Simulation summary

crystal  space group  case  method  remark  activation energy of diffusion at a fixed vacancy concentration [eV]
hexagonal MoP  P-6m2  Mn diffusing by the vacancy mechanism, on P's site, paired with a vacancy of P  optB86b-vdW on r²SCAN geometries  the same calculation in r2SCAN missed its lab check; an upper bound  1.79
cubic ZrC  Fm-3m  W diffusing by the vacancy mechanism, on Zr's site, paired with a vacancy of Zr  RPBE on r²SCAN geometries  the same calculation in r2SCAN missed its lab check; a lower path may be missing  5.00
Mo2C  Pbcn  Cd migration by the vacancy mechanism, on Mo's site, paired with a vacancy of Mo, axes a < c < b  optB86b-vdW on r²SCAN geometries  the same calculation in r2SCAN missed its lab check  2.47
orthorhombic RhSi  Pnma  Sn diffusing by the vacancy mechanism, on Si's site, paired with a vacancy of Si, axes b < a < c  PBEsol on r²SCAN geometries  the same calculation in r2SCAN missed its lab check  1.10
trigonal Ni2Al3  P-3m1  Re diffusing by the vacancy mechanism, on Ni's site, paired with a vacancy of Ni  PBEsol on r²SCAN geometries  the same calculation in r2SCAN missed its lab check  2.17
cubic OsAl  Pm-3m  Mo diffusing by the vacancy mechanism, starting from Mo on Os's site and a vacancy of Os, whose lowest pair has Mo moved to Al's site  PBEsol on r²SCAN geometries  the same calculation in r2SCAN missed its lab check; an upper bound  2.78